r2SCAN run on Ag2Au2Zn5 in C2/m finished: Ag 4d contribution to N(EF) in states per eV per Ag atom = 0.036, Au 5d contribution to N(EF) in states per eV per Au atom = 0.057, Zn 3d contribution to N(EF) in states per eV per Zn atom = 0.005